Computed values

## alpha-Sr3P2O8 (R-3m), -0.8% biaxial strain in the (0001) plane
PBE0@PBE results
calculated smallest direct gap: 8.765 eV

## WMo5N6 (C2/m), +3% uniaxial strain along [001], other dimensions held
DFT-PBEsol results
density of states N(E) averaged over approximately E_F ± 0.4 eV: 0.499 states/eV per atom
strain energy per atom: 21.37 meV per atom
uniaxial stress (+ tensile, − compressive): 22.89 GPa

## In2PbHfO4 (P-3m1)
RPBE results
calculated band gap E_g: 0.00 eV

## CuBiOTe (P4/nmm), -1% biaxial strain in the (001) plane
DFT-r2SCAN results
lattice strain Δd/d_0 of the (001) planes: 1.083 %

## BeCdSeTe (P3m1)
DFT-PBEsol results
elastic constant C33: 122.8 GPa
elastic constant C44: 19.30 GPa
VRH Poisson's ratio: 0.309
longitudinal sound velocity v_l (polycrystalline): 3.974 km/s
transverse wave speed c_T in a polycrystalline solid: 2.088 km/s
Debye characteristic temperature from elastic data: 237.8 K

## HfZrTaN3 (P-3m1)
DFT-PBE results
density of states N(E) averaged over approximately E_F ± 0.4 eV: 0.372 states/eV per atom

## ilmenite NaSbO3 (R-3)
DFT-r2SCAN results
unit-cell parameter a: 5.310 angstrom
length of lattice vector c: 15.86 angstrom
density ρ: 4.959 g/cm^3
mean NN distance: 2.050 angstrom
experiment: a = 5.301, c = 15.932 Å (brizziite), density = 4.95 g/cm³ (brizziite, calculated from X-ray cell)

## CdAlS2Cl (P2/m)
DFT (LDA) results
average electron effective mass: 0.24 m0

## TaVH (Cm), +0.5% biaxial strain in the (001) plane
DFT-PBEsol results
unit-cell parameter a: 4.625 angstrom
b-axis lattice constant: 3.238 angstrom
length of lattice vector c: 4.446 angstrom
density ρ: 11.62 g/cm^3
mean NN distance: 1.830 angstrom
shortest bond length from H to its first coordination sphere: 1.770 angstrom

## Li2CdPb (P-6m2)
DFT-r2SCAN results
calculated band gap E_g: 0.00 eV

## RuCoNiSi6 (P3m1)
DFT-PBE results
remark: doubtful: it includes the strain energy of another functional's geometry
ΔE_f: -0.33 eV/atom

## HfWCo2 (P4/mmm)
DFT-PBEsol results
volume: 13.7 Å3/atom

## Zn2ZrGeO6 (R3)
SevenNet-l3i5 (machine-learned potential) results
bulk modulus K: 178 GPa

## zinc(II) chloride, isolated sheet, +2% biaxial strain in its plane
revPBE+D3(BJ) results
E_vac − E_CBM: 3.29 eV

## lead(II) zirconate (Amm2), +2.4% biaxial strain in the (001) plane
DFT-PBE results
strain energy per atom: 12.69 meV per atom
avg. in-plane stress (+ = tension): 5.610 GPa

## SnSiGe2 (R3m)
DFT (LDA) results
density of states N(E) averaged over approximately E_F ± 0.2 eV: 0.068 states/eV per atom

## Mg2CoO3 (Immm)
PBE+U results
unit-cell parameter a: 2.982 angstrom
b-axis lattice constant: 4.329 angstrom
length of lattice vector c: 8.956 angstrom

## ordered AlTe0.5Se0.5, isolated sheet
DFT (LDA) results
average electron effective mass: 0.39 m0

## Al2BN3, isolated sheet, +2% biaxial strain in its plane
DFT-PBEsol results
strain energy per atom: 21.67 meV per atom
mean normal membrane stress (tension positive): 4.556 N/m

## TiSnS4 (I-4), +3% uniaxial strain along [001], other dimensions held
GW (G0W0 from PBE) results
calculated band gap E_g: 2.09 eV

## YScGaN3 (P3m1)
revPBE+SOC results
calculated smallest direct gap: 1.825 eV

## MnNi3 (Pmmm)
DFT-PBEsol results
density of states N(E) averaged over approximately E_F ± 0.2 eV: 1.244 states/eV per atom
average electron speed at the Fermi level: 2.017 10⁵ m/s
spin polarization P close to the Fermi level: -28.32 %
largest local spin magnetic moment μ_spin: 3.260 μ_B
experiment: MnNi3 (Pm-3m): ordered moment = 3.18 μB (for Mn, ordered alloy, average Mn moment)

## Sn2Si5Ge7 (Imm2), Imm2 order with 29% unlike pairs
r²SCAN+rVV10 results
remark: doubtful: the gap is so narrow that the bands may be crossed or inverted
calculated band gap E_g: 0.11 eV

## NiAs-type RhBi (P6_3/mmc)
DFT-PBE results
remark: doubtful: differences from other cells or methods may come from unequal k-meshes, smearings or other settings; without LO-TO splitting
top zone-centre optical mode: 187 cm⁻¹